DFT results

1. Ti6FePd (C2/m): DFT-r2SCAN 3d orbital population per Ti atom (occupied states) 3.0, mean energy of the filled titanium 3d states measured from the Fermi level -1.50 eV, 3d orbital population per Fe atom (occupied states) 7.0, mean energy of the filled iron 3d states measured from the Fermi level -2.14 eV, 4d orbital population per Pd atom (occupied states) 9.2, mean energy of the filled palladium 4d states measured from the Fermi level -3.66 eV